When a-Ru36Mo54N10 (from a melt-quench simulation) is calculated with PBEsol (remark: a learned potential made the glass), the minimum N–N pair distance r_min is 2.55 Å, the closest N···Ru contact is 1.97 Å, the closest N···Mo contact is 1.96 Å, the minimum Ru–Ru pair distance r_min is 2.42 Å, the closest Ru···Mo contact is 2.33 Å and the minimum Mo–Mo pair distance r_min is 2.38 Å.